Calculated properties

| Compound | Case | Theory | Remark | Shortest C(adsorbate)-Ti(surface) bond length [Å] |
|---|---|---|---|---|
| 1,3-dimethylimidazol-2-ylidene adsorbed on TiN(111), with a full layer of O in the places of the next N | molecular adsorption, coverage 1.08 nm⁻² | vdW-DF2 | an idealized termination; a bond of the surface opens | 2.19 |